Computed values

Calculations on the (11-20) surface of TaSnSe2 (space group P63/mmc) (8.5 Å film) with r²SCAN (remark: doubtful) yield a density of states N(E) averaged over approximately EF ± 0.2 eV of 0.321 states/eV per atom.
With r²SCAN, we obtain for the (101) surface of Ti3Fe2Al (space group P4/mmm) (11.1 Å film) a surface energy per unit area of 2.41 J/m^2.
With r2SCAN+SOC, we obtain for MoNiAs (space group P-62m) a density of states N(E) averaged over approximately EF ± 0.4 eV of 0.676 states/eV per atom.
Calculations on GaAl3Sb2As2 (space group Amm2) with AM05 yield an atomic volume of 26.2 Å^3/atom.
Calculations on MgAu8Ga2 (space group C2/m) with HSE (remark: doubtful: it includes the strain energy of another functional's geometry) yield an enthalpy of formation of -0.22 eV/atom.
With GGA-PBEsol, we obtain for the Nb8Rh(110) surface (space group I4/mmm) (20.5 Å thick film) a surface energy per unit area of 2.64 J/m^2.
Calculations on NiPtAl (space group Pnma) with HSE yield a density of states N(E) averaged over approximately EF ± 0.4 eV of 0.354 states/eV per atom.
With vdW-DF, we obtain for Ba3SrV2O8 (space group Amm2) (remark: doubtful: it includes the strain energy of another functional's geometry) an enthalpy of mixing ΔH_mix from the I4/mmm end members Sr2VO4 and Ba2VO4 of 10.02 meV per atom.
With GGA-PBEsol, we obtain for a Hf-on-Ti substitution (11-fold site) in Ti2As (space group P31m) (1-in-18 replacement) an energy of substitution of -0.04 eV.
Calculations on an In-on-Ge substitution in CaCo2SiGe (space group I4mm) (x_In = 11.1%) with HSE12s yield a density of states N(E) averaged over approximately EF ± 0.4 eV of 0.231 states/eV per atom.
With HSE, we obtain for the CmCl3(0001) surface (space group P63/m) (4.1 Å thick film) an electron affinity (EA) of 2.60 eV.
With HSE, we obtain for La2Cu4GeP3 (space group P-4m2) a density of states N(E) averaged over approximately EF ± 0.4 eV of 0.119 states/eV per atom.
Calculations on InGa3P2Sb2 (space group P-4m2) with HSE yield a calculated band-gap energy of 0.75 eV.
With r²SCAN, we obtain for ThPd2Ge2 (space group I4/mmm) an atomic volume of 18.9 Å^3/atom.
With HSE12s, we obtain for the (0001) surface of V4Mo (space group R-3m) (13.0 Å film) (remark: doubtful: it includes the strain energy of another functional's geometry) a surface energy per unit area of 3.18 J/m^2.
Calculations on Y2CuGa (space group Fm-3m) with SevenNet-0 (machine-learned potential) yield a lowest zone-center optical phonon frequency (negative if imaginary) of 71.44 cm^-1.
With r²SCAN, we obtain for the In2PBi(110) surface (space group I-42d) (4.5 Å thick film) a surface energy per unit area of 0.37 J/m^2.
Calculations on the americium trichloride(0001) surface (space group P63/m) (4.1 Å thick film) with HSE yield an ionization potential of 7.98 eV.
With HISS, we obtain for the Ga6P5Sb(010) surface (space group Cm) (11.7 Å thick film) a calculated direct band gap of 1.601 eV.
With HSE, we obtain for the (100) surface of BaPdO3 (space group C2/m) (4.9 Å film) a calculated direct band gap of 3.511 eV.
Calculations on a Ba-on-Sr substitution in SrCa2Ga2 (space group I4/mmm) (1-in-5 replacement) with GGA-PBEsol yield an energy of substitution of -0.02 eV.
Calculations on a Zn-on-Ge substitution in W3Mo2Ge2Si8 (space group C2/m) (1-in-6 replacement) with HSE (remark: doubtful: it includes the strain energy of another functional's geometry) yield an energy of substitution of 0.64 eV.
With SevenNet-l3i5 (machine-learned potential), we obtain for the MgNi4Ga3(10-10) surface (space group R-3m) (5.9 Å thick film) a surface energy per unit area of 1.22 J/m^2.
With HSE, we obtain for the SrZn3(100) surface (space group C2/m) (15.2 Å thick film) (remark: doubtful: it includes the strain energy of another functional's geometry) a surface energy per unit area of 0.72 J/m^2.